Calculated properties

Hf1 S3 Se3 Zr2 (space group Cm, no. 8) (-0.8% biaxial strain in the (001) plane) was studied in r2SCAN+D3(BJ), where its d$_{max}$ from Zr to its first coordination shell equals 2.685 Å and its ε$_⊥$ (normal to the (001) plane) equals 0.362 %. Within r²SCAN, Fe2 Ta3 Zr2 (space group C2/m, no. 12) (-1.2% biaxial strain in the (001) plane) is found to have a d$_{max}$ from Zr to its first coordination shell of 2.599 Å and an ε$_⊥$ (normal to the (001) plane) of 1.456 %. ZrNbCu2Sn4 (space group Cm) (at 8 GPa) was studied in r²SCAN, where its d$_{max}$ from Zr to its first coordination shell equals 3.101 Å and its relative change in volume ΔV/V$_0$ equals -6.116 %. ordered Zr$_{0.5}$Ti$_{0.5}$Se$_2$ (space group P2/m, no. 10) (-2% biaxial strain in the (001) plane) was studied in r2SCAN+D3(BJ), where its d$_{max}$ from Zr to its first coordination shell equals 2.671 Å and its ε$_⊥$ (normal to the (001) plane) equals 0.632 %. Within r²SCAN, HfTiZr2O2 (space group P1) (at 1.5 GPa) is found to have a d$_{max}$ from Zr to its first coordination shell of 2.368 Å and a relative change in volume ΔV/V$_0$ of -0.831 %. ZrSe$_3$ (zirconium triselenide) (space group P2$_1$/m, no. 11) (+1% biaxial strain in the (001) plane) was studied in r2SCAN+D3(BJ), where its d$_{max}$ from Zr to its first coordination shell equals 2.906 Å and its ε$_⊥$ (normal to the (001) plane) equals -0.553 %. Within r²SCAN, Hf1 N5 Nb1 Zr3 (space group Imm2, no. 44) is found to have a d$_{max}$ from Zr to its first coordination shell of 2.315 Å. Sr2Zr3O8 (space group C2/m) (at 4 GPa) was studied in HSE, where its d$_{max}$ from Zr to its first coordination shell equals 2.209 Å and its relative change in volume ΔV/V$_0$ equals -3.291 %.